We ran LAK on r2SCAN geometries on an O atom (bonded to 2 Ga and 2 Zn; 3.33 Å from the defect) at interstitial H (charge -1; as a hydroxyl; nearest metals Ga at 2.4 Å, Zn at 2.7 Å, Ga at 2.7 Å, Ga at 3.0 Å and Zn at 3.1 Å) in amorphous oxide of Ga and Zn in the atomic ratio 2:1 (remark: such values missed their lab check; a learned potential made the glass; metals trap two of the electrons) and found that its ¹⁷O NMR quadrupolar coupling parameter C_Q is 2.07 MHz.